crystal; space group; case; theory; result; lab value
1T-CrSe2; -; -; rev-vdW-DF2; "length of lattice vector a 3.487 Å; unit-cell parameter c 5.631 Å; crystal density 5.878 g cm⁻³; mean nearest-neighbour (NN) spacing 2.479 Å; shortest Se nearest-neighbour distance 2.479 Å; d_max from Se to its first coordination shell 2.479 Å"; a = 3.399, c = 5.915 Å (octahedral coordination)
AuAg7; No. 25; -; PBEsol; "length of lattice vector a 2.846 Å; lattice parameter b 4.712 Å; unit-cell parameter c 9.956 Å; crystal density 11.84 g cm⁻³; mean nearest-neighbour (NN) spacing 2.846 Å"; -
SnGe2Si3N8; No. 6; at 15 GPa; r2SCAN; "length of lattice vector a 7.524 Å; lattice parameter b 2.981 Å; unit-cell parameter c 7.715 Å; crystal density 4.968 g cm⁻³; mean nearest-neighbour (NN) spacing 1.748 Å; shortest Si nearest-neighbour distance 1.703 Å"; -
MgScAlO4; No. 160; at 4 GPa; PBEsol; "length of lattice vector a 3.219 Å; unit-cell parameter c 24.64 Å; crystal density 3.610 g cm⁻³; mean nearest-neighbour (NN) spacing 1.915 Å"; -
FePdNiPt; No. 123; +1.2% biaxial strain in the (001) plane; PBEsol; "length of lattice vector a 3.820 Å; unit-cell parameter c 7.211 Å; crystal density 13.13 g cm⁻³; mean nearest-neighbour (NN) spacing 2.578 Å; shortest Ni nearest-neighbour distance 2.535 Å; d_max from Ni to its first coordination shell 2.701 Å"; -
In4GaAlP6; Cm; -1.5% uniaxial strain along [100]; PBEsol; "length of lattice vector a 17.42 Å; lattice parameter b 4.071 Å; unit-cell parameter c 8.138 Å; crystal density 4.385 g cm⁻³; mean nearest-neighbour (NN) spacing 2.454 Å; shortest P nearest-neighbour distance 2.387 Å"; -
NbW2MoS8; No. 25; +2% biaxial strain in the (010) plane; PBE+D3(BJ); "length of lattice vector a 3.256 Å; lattice parameter b 11.91 Å; unit-cell parameter c 5.649 Å; crystal density 6.160 g cm⁻³; mean nearest-neighbour (NN) spacing 2.422 Å; shortest Mo nearest-neighbour distance 2.425 Å"; -
Bi2Se; P-3m1; +2.4% uniaxial strain along [11-20]; PBE+D3(BJ); "length of lattice vector a 4.170 Å; unit-cell parameter c 23.89 Å; crystal density 9.029 g cm⁻³; mean nearest-neighbour (NN) spacing 3.019 Å; shortest Se nearest-neighbour distance 2.934 Å; d_max from Se to its first coordination shell 3.244 Å"; -
WMoS3Se; No. 156; +2.4% biaxial strain in the (0001) plane; r2SCAN+D3(BJ); "length of lattice vector a 3.276 Å; unit-cell parameter c 12.42 Å; crystal density 6.542 g cm⁻³; mean nearest-neighbour (NN) spacing 2.443 Å; shortest S nearest-neighbour distance 2.418 Å; d_max from S to its first coordination shell 2.431 Å"; -
SnMoS3Se; P3m1; at 6 GPa; rVV10; "length of lattice vector a 3.498 Å; unit-cell parameter c 11.16 Å; crystal density 5.475 g cm⁻³; mean nearest-neighbour (NN) spacing 2.527 Å; shortest S nearest-neighbour distance 2.472 Å; d_max from S to its first coordination shell 2.543 Å"; -
wurtzite CdS; No. 186; +2% uniaxial strain along [11-20]; PBEsol; "length of lattice vector a 4.109 Å; unit-cell parameter c 6.669 Å; crystal density 4.850 g cm⁻³; mean nearest-neighbour (NN) spacing 2.520 Å; shortest Cd nearest-neighbour distance 2.520 Å; d_max from Cd to its first coordination shell 2.526 Å"; "unstrained CdS (greenockite, P63mc): density 4.8 g/cm³ (specific gravity of mineral); unstrained CdS (wurtzite, P63mc): a = 4.14, c = 6.72 Å (298 K)"
Zr4MoC5; No. 166; -; r2SCAN; "length of lattice vector a 3.278 Å; unit-cell parameter c 40.13 Å; crystal density 6.947 g cm⁻³; mean nearest-neighbour (NN) spacing 2.305 Å; shortest Mo nearest-neighbour distance 2.238 Å; d_max from Mo to its first coordination shell 2.238 Å"; -
Sr2InVS6; Pmm2; -; PBEsol; "length of lattice vector a 4.385 Å; lattice parameter b 8.352 Å; unit-cell parameter c 6.519 Å; crystal density 3.710 g cm⁻³; mean nearest-neighbour (NN) spacing 2.440 Å; shortest V nearest-neighbour distance 2.140 Å"; -
WSiC2; No. 186; -; PBE; "length of lattice vector a 3.106 Å; unit-cell parameter c 11.28 Å; crystal density 8.318 g cm⁻³; mean nearest-neighbour (NN) spacing 1.943 Å; shortest W nearest-neighbour distance 2.044 Å; d_max from W to its first coordination shell 2.123 Å"; -
Zn2SnGeO6; No. 146; -; PBEsol; "length of lattice vector a 5.160 Å; unit-cell parameter c 13.58 Å; crystal density 6.649 g cm⁻³; mean nearest-neighbour (NN) spacing 1.944 Å; shortest Sn nearest-neighbour distance 2.041 Å; d_max from Sn to its first coordination shell 2.122 Å"; -
Fe2CoPd; No. 47; -; PBEsol; "length of lattice vector a 2.657 Å; lattice parameter b 3.405 Å; unit-cell parameter c 5.338 Å; crystal density 9.526 g cm⁻³; mean nearest-neighbour (NN) spacing 2.488 Å"; -